First-principles data

compound	space group	functional	maximum local magnetic moment [μB]	saturation magnetisation μ_0M_s [T]	E(lowest non-FM order) − E(FM) [meV per magnetic atom]
CuNiGa4S8	P1	r²SCAN	1.40	0.00	-17.1